PdRhO₂ (P6₃/mmc) by r²SCAN => ρ_calc 8.32 g/cm³, E_hull (compound itself excluded from the hull) -17 meV per atom, E_coh 4.54 eV/atom, total DOS at the Fermi energy 0.15 per eV per atom
Y₃ThCoC₃ (Imm2) by r²SCAN => ρ_calc 6.66 g/cm³, E_hull (compound itself excluded from the hull) 42 meV per atom, E_coh 6.09 eV/atom, total DOS at the Fermi energy 0.54 per eV per atom
HfVSb (I4/mmm) by r²SCAN => ρ_calc 10.13 g/cm³, E_hull (compound itself excluded from the hull) 24 meV per atom, E_coh 4.94 eV/atom, total DOS at the Fermi energy 0.47 per eV per atom
V₃Sn (Cmcm) by r²SCAN => ρ_calc 7.28 g/cm³, E_hull (compound itself excluded from the hull) 33 meV per atom, E_coh 4.43 eV/atom, total DOS at the Fermi energy 0.77 per eV per atom
Ca₃Ga₄Se₄S₅ (P3̄m1) by r²SCAN+rVV10 => ρ_calc 3.78 g/cm³, E_coh 4.18 eV/atom
Be(NH₂)₂ (Ibam) by r²SCAN+D3 => ρ_calc 1.35 g/cm³, E_hull (compound itself excluded from the hull) 15 meV per atom
Cs₂Cr₂O₇ (Cm) by r²SCAN => ρ_calc 3.71 g/cm³, E_hull (compound itself excluded from the hull) 28 meV per atom, E_coh 4.58 eV/atom
K₂NiSb₂ (Cmcm) by r²SCAN+rVV10 => ρ_calc 4.16 g/cm³, E_hull (compound itself excluded from the hull) 34 meV per atom, E_coh 2.89 eV/atom
LiTcRu₂Rh₂ (P6̄m2) by r²SCAN => ρ_calc 10.40 g/cm³, E_hull (compound itself excluded from the hull) 71 meV per atom, E_coh 5.27 eV/atom, total DOS at the Fermi energy 0.90 per eV per atom
KSb2 (C2/m) by r²SCAN+rVV10 => ρ_calc 4.16 g/cm³, E_hull (compound itself excluded from the hull) 11 meV per atom, E_coh 2.55 eV/atom
Pb₃Te₂Se (P3̄m1) by r²SCAN+rVV10 => ρ_calc 8.18 g/cm³, E_hull (compound itself excluded from the hull) 7 meV per atom, E_coh 3.38 eV/atom
Li8B18O (C2/m) by r²SCAN => ρ_calc 1.85 g/cm³, E_coh 5.16 eV/atom
BaSnS₂ (P2₁/c) by r²SCAN => ρ_calc 4.48 g/cm³, E_hull (compound itself excluded from the hull) -19 meV per atom, E_coh 4.31 eV/atom; vs measured: density 4.65 g/cm³ (monoclinic, calculated from X-ray cell)
CsV₃O₆(SeO₃)(TeO₃) (P6₃) by r²SCAN => ρ_calc 4.36 g/cm³, E_hull (compound itself excluded from the hull) -1 meV per atom, E_coh 4.98 eV/atom
LiAcSb₂Se (P4/nmm) by PBEsol => ρ_calc 7.10 g/cm³, total DOS at the Fermi energy 0.30 per eV per atom
Na₂As₂SeS₃ (P1) by r²SCAN => ρ_calc 3.14 g/cm³, E_hull (compound itself excluded from the hull) 8 meV per atom, E_coh 3.11 eV/atom
Zr2TeSe (P-6m2) by optB86b-vdW => ρ_calc 7.40 g/cm³, E_hull (compound itself excluded from the hull) 22 meV per atom, total DOS at the Fermi energy 0.12 per eV per atom
LiNi₄Sn₅ (P6̄m2) by r²SCAN => ρ_calc 7.76 g/cm³, E_hull (compound itself excluded from the hull) 20 meV per atom, E_coh 3.86 eV/atom, total DOS at the Fermi energy 0.38 per eV per atom
Ca2CuH3 (Immm) by r²SCAN => ρ_calc 2.90 g/cm³, E_hull (compound itself excluded from the hull) 165 meV per atom, E_coh 2.88 eV/atom, total DOS at the Fermi energy 0.22 per eV per atom
KGaGe (P4/nmm) by r²SCAN => ρ_calc 3.91 g/cm³, E_hull (compound itself excluded from the hull) 69 meV per atom, E_coh 2.74 eV/atom, total DOS at the Fermi energy 0.17 per eV per atom
SrY₅As₄ (P3̄m1) by r²SCAN+rVV10 => ρ_calc 4.80 g/cm³, E_coh 5.00 eV/atom
Lu2UO6 (Immm) by r²SCAN => ρ_calc 10.49 g/cm³, E_hull (compound itself excluded from the hull) -51 meV per atom, E_coh 7.16 eV/atom
Hg₂GeF₆ (P1̄) by r²SCAN => ρ_calc 6.50 g/cm³, E_hull (compound itself excluded from the hull) -28 meV per atom, E_coh 3.22 eV/atom
InGaF₄ (Cmcm) by r²SCAN => ρ_calc 4.57 g/cm³, E_hull (compound itself excluded from the hull) 29 meV per atom, E_coh 3.99 eV/atom